First-principles data

Y3Se2S2 (C2/m) was studied in r2SCAN+rVV10, where its free-carrier plasma frequency equals 3.17 eV, its rms Fermi velocity ⟨v_F²⟩^(1/2) equals 5.86 ×10⁵ m/s, its electrical resistivity times electron MFP equals 29.4 ×10⁻¹⁶ Ω m², its minimum plasma energy ħω_p equals 2.86 eV, its max. plasma freq. equals 3.64 eV and its ρλ product along the best axis equals 22.4 ×10⁻¹⁶ Ω m².